| crystal | system | method | remark | ΔE_ads for the molecularly adsorbed state (negative = stable) [eV] |
|---|---|---|---|---|
| amorphous HfO2 surface with an OH density of 6.7 nm⁻² | MoCl5 adsorbed on a full inhibitor layer of trimethoxy(propyl)silane (bound by Si(nPr)(OMe)3 + H* → SiC5H13O2* + CH4O; 2.5 per nm²), 1.19 nm² surface unit cell | optB88-vdW//r2SCAN+rVV10 | not checked against measurements; one patch of a glass that a learned potential made | -0.83 |
| bare TiN(100) | tricarbonyl(trimethylenemethane)ruthenium adsorbed on a full inhibitor layer of dichlorodimethylsilane (bound by SiMe2Cl2 → SiC2H6Cl* + Cl*; 1.7 per nm²), less one molecule per cell,, 1.78 nm² cell | rev-vdW-DF2//r2SCAN+rVV10 | not checked against measurements; its electronic state is in doubt | -0.90 |
| bare W(110) | WF6 adsorbed on a full inhibitor layer of butanethiol (bound by BuSH → C4H9S* + ½ H2; 6.1 per nm²), 1.48 nm² cell | rev-vdW-DF2//r2SCAN+rVV10 | not checked against measurements; the adsorbed precursor is ionized, so this holds only at about one per cell | -0.78 |
| a-SiO2 in the dried state (surface concentration of free OH: 1.4/nm²) with Si sites that are strained and exposed | bis(ethylcyclopentadienyl)ruthenium adsorbed on a full inhibitor layer of (dimethylamino)trimethylsilane (bound by SiMe3(NMe2) → SiC3H9* + C2H6N*; 0.7 per nm²), 1.45 nm² surface unit cell | rev-vdW-DF2//r2SCAN+rVV10 | not checked against measurements; one patch of a glass that a learned potential made; the slab has a lower form | -0.97 |
| bare Cu(111) | dichlorodimethylsilane adsorbed, 0.88 nm² cell | RPBE//r2SCAN+rVV10 | not checked against measurements | 0.41 |
| clean (0001) facet of Ru | tricarbonyl(trimethylenemethane)ruthenium adsorbed on a full inhibitor layer of (dimethylamino)trimethylsilane (bound by SiMe3(NMe2) → SiC5H14N* + ½ H2; 1.9 per nm²), 1.57 nm² surface unit cell | optB88-vdW//r2SCAN+rVV10 | not checked against measurements; it binds more strongly between the inhibitors | -0.55 |